Computed values

Ni4TiGeO8(100) slab (#216); r²SCAN+U; E_ads(H) on an anion: -0.20 eV
Rb2Tl2V2O7(0001) slab (#164); r²SCAN+U; E_ads(H) on an anion: 0.51 eV
ScMoO2 (C2/c), (10-1) surface; r²SCAN+U; E_ads(H) on an anion: 0.49 eV
triclinic NiV2O6(010) slab, on: anion; r²SCAN+U; E_ads(H) on an anion: -0.41 eV
YMoO3(121) slab (#62), on: anion, u: Mo 0; r²SCAN+U with 0 eV on Mo; E_ads(H) on an anion: -0.20 eV
La2MgTiO6 (P21/c), (010) surface; DFT (r2SCAN); E_ads(H) on an anion: 0.42 eV
LaIr2O6(0001) slab (#162); DFT (r2SCAN); E_ads(H) on an anion: -1.17 eV
sillenite-type Bi12GeO20(110) slab; DFT (r2SCAN); E_ads(H) on an anion: -0.21 eV
Gd4Mo4O11(010) slab (#55); r²SCAN+U; E_ads(H) on an anion: -0.20 eV
Mn4Ta2O9(10-12) slab (#165), on: anion; r²SCAN+U; E_ads(H) on an anion: 1.15 eV
CaV3O5 (P21/m), (121) surface; r²SCAN+U; E_ads(H) on an anion: -0.15 eV
Ni2V4O9 (Cc), (010) surface, on: anion, u: V 2; r²SCAN+U with 2 eV on V; E_ads(H) on an anion: -1.29 eV
inverse spinel NiFe2O4 (Imma), (110) surface; r²SCAN+U; E_ads(H) on an anion: -2.21 eV
HfVO4(010) slab (#12); r²SCAN+U; E_ads(H) on an anion: -0.74 eV
SrV4O10(001) slab (#2); r²SCAN+U; E_ads(H) on an anion: -0.65 eV
TaNbO4(001) slab (#12); DFT (r2SCAN); E_ads(H) on an anion: 0.89 eV